Calculated properties

clean Si(100)-p(2×2) with buckled dimers, Si atom (bonded to 2 H and 2 N, and to Si of the surface) of intact adsorbed SiH2(NEt2)2, 0.42 nm⁻² coverage
functional: PBEsol ΔSCF on r2SCAN+rVV10 geometries
remark: its lab check passed, but had no case like this; partly dissociated, with a bond stretched by over 18%; at best metastable, as a reacted form is lower
core-level Si 2p3/2 binding energy (from the vacuum level of the adsorbate-free surface, calibrated to one measured line): 105.34 eV
core-level Si 2p3/2 binding-energy shift (relative to the substrate's own line): 1.00 eV